Relaxed structures from a DFT study of the aqueous cleavage of the Si-H bond of Si-H at a corner of a ten-atom cage cut from silicon and capped with H, as on a (111) face (a cluster model of silicon) by water (helped by H3PO4); 3 further explicit waters

They can include metastable forms and fragments. Learned potentials proposed many of the starting structures.

The reactants' complex (27 H, 8 O, 1 P and 10 Si atoms, singlet), relaxed in B3LYP-D4 in a continuum of water:
46
pbc="F F F"
Si 2.789 2.858 2.87
Si 1.991 1.061 4.153
Si -0.322 1.312 4.466
Si -1.402 1.32 2.383
Si -0.588 3.108 1.099
Si 1.725 2.872 0.777
Si 2.176 0.851 -0.327
Si 1.339 -0.947 0.926
H 1.622 -2.236 0.232
Si 2.405 -0.952 3.019
Si -0.969 -0.702 1.271
O -0.657 2.387 -3.166
O -0.147 -0.067 -4.265
P -0.794 -1.256 -3.653
O -2.287 -1.049 -3.212
O 0.019 -1.708 -2.379
O -0.847 -2.456 -4.659
O -1.035 -3.743 -1.036
O -2.821 1.191 -2.058
O -1.549 -4.703 -3.589
H 2.527 4.14 3.582
H 4.262 2.732 2.686
H 2.679 1.044 5.477
H -0.843 0.193 5.301
H -0.599 2.586 5.187
H -2.874 1.474 2.579
H -0.865 4.394 1.8
H -1.285 3.147 -0.215
H 2.236 4.013 -0.038
H 3.65 0.696 -0.489
H 1.569 0.877 -1.684
H 1.909 -2.095 3.836
H 3.874 -1.13 2.837
H -1.7 -0.713 -0.023
H -1.473 -1.842 2.089
H -2.497 -0.183 -2.706
H 0.042 2.604 -2.531
H -0.378 1.53 -3.573
H -0.422 -4.177 -0.421
H -0.381 -2.45 -1.838
H -1.83 -3.548 -0.514
H -2.047 1.738 -2.358
H -2.748 1.146 -1.093
H -1.123 -3.36 -4.273
H -1.374 -4.524 -2.636
H -0.959 -5.435 -3.828

The products' complex (27 H, 8 O, 1 P and 10 Si atoms, singlet), relaxed in B3LYP-D4 in a continuum of water:
46
pbc="F F F"
Si -2.148 -3.198 0.004
Si -0.517 -2.995 1.679
Si 1.19 -4.56 1.299
Si 2.171 -4.161 -0.795
Si 0.538 -4.367 -2.468
Si -1.18 -2.811 -2.099
Si -0.288 -0.64 -2.155
Si 1.338 -0.408 -0.478
H -3.563 4.441 2.834
Si 0.35 -0.812 1.619
Si 3.05 -1.983 -0.828
O 1.944 1.154 -0.599
O -0.495 3.046 1.438
P 0.337 4.019 0.518
O 0.502 3.304 -0.877
O -0.523 5.285 0.198
O 1.609 4.38 1.194
O -2.881 4.706 -0.684
O -2.664 2.097 0.253
O 3.359 2.267 1.324
H -2.745 -4.562 0.037
H -3.24 -2.213 0.243
H -1.138 -3.243 3.013
H 2.221 -4.455 2.369
H 0.626 -5.938 1.339
H 3.266 -5.145 -1.037
H 1.151 -4.134 -3.805
H -0.024 -5.747 -2.455
H -2.216 -2.942 -3.164
H 0.316 -0.366 -3.489
H -1.377 0.355 -1.939
H 1.363 -0.636 2.698
H -0.757 0.15 1.867
H 3.706 -1.722 -2.14
H 4.086 -1.843 0.233
H -2.961 3.77 -0.386
H 2.562 1.493 0.118
H -1.313 2.643 1.019
H 1.041 2.448 -0.834
H -1.467 5.105 -0.154
H -3.585 5.185 -0.218
H -2.906 4.268 2.492
H -2.469 1.424 -0.421
H -3.338 1.699 0.828
H 2.818 3.094 1.342
H 4.25 2.547 1.063

An intermediate (27 H, 8 O, 1 P and 10 Si atoms, singlet), relaxed in B3LYP-D4 in a continuum of water:
46
pbc="F F F"
Si -2.692 -3.373 1.019
Si -1.011 -3.906 -0.529
Si -1.878 -3.745 -2.7
Si -2.54 -1.526 -3.051
Si -4.324 -1.098 -1.594
Si -3.514 -1.216 0.602
Si -1.775 0.341 0.884
Si 0.24 -0.116 -0.26
H 1.058 0.055 1.088
Si 0.794 -2.416 -0.284
Si -0.75 -0.08 -2.562
O 1.327 1.192 -0.796
O 2.472 1.489 2.369
P 2.358 3.03 2.071
O 1.424 3.195 0.825
O 1.628 3.738 3.253
O 3.718 3.634 1.922
O -0.797 2.981 3.725
O 5.261 2.61 0.233
O 3.988 0.611 -0.559
H -2.143 -3.441 2.403
H -3.8 -4.368 0.934
H -0.544 -5.302 -0.275
H -0.827 -4.136 -3.683
H -3.024 -4.681 -2.88
H -3.007 -1.366 -4.462
H -5.429 -2.079 -1.797
H -4.885 0.261 -1.842
H -4.616 -0.915 1.565
H -2.294 1.679 0.465
H -1.522 0.461 2.357
H 1.742 -2.688 -1.408
H 1.524 -2.798 0.964
H 0.276 -0.38 -3.619
H -1.25 1.285 -2.947
H 1.41 2.436 0.143
H 1.203 1.514 -1.705
H 1.85 0.873 1.855
H -1.435 3.546 3.26
H 0.669 3.434 3.429
H -0.962 2.086 3.379
H 4.732 1.771 -0.145
H 5.399 3.235 -0.501
H 4.636 3.073 0.938
H 4.283 0.279 -1.421
H 3.024 0.821 -0.664
